Zn₂Ga₂O₅ (space group Cmcm) / HSE / calculated smallest direct gap 2.91 eV / ρ 5.36 g/cc / energy above the convex hull of competing phases 85 meV per atom